- Na2ZnHgAs2 [P-4m2, no. 115]: PET-OMat-S (machine-learned potential) excess enthalpy over a mechanical mixture of P4/nmm NaZnAs and P4/nmm NaHgAs 31.33 meV/atom
- Na4Zn3HgAs4 [I-42m, no. 121]: r²SCAN+SOC (remark: doubtful: it includes the strain energy of another functional's geometry) excess enthalpy over a mechanical mixture of P4/nmm NaZnAs and P4/nmm NaHgAs 9.637 meV/atom